Calculated properties

Task: estimate the r²SCAN+rVV10 result for the etch step (*O)3SiF + H2O(g) → (*O)2SiF(OH) + *OH (H2O breaking the Si-O back bond) on α-cristobalite SiO2(101) with a surface fluorine density of 4.9 nm⁻² (simulation cell of 1.63 nm²) (remark: charges from the smooth valence density).
Answer: total Bader charge of the gas-derived atoms at the transition state -0.03 e and total Bader charge of the gas-derived atoms in the adsorbed product state -0.08 e